First-principles data

GdPd2Au (P4/mmm)
functional: r2SCAN
ΔE for Gd(s) release: 2.83 eV/atom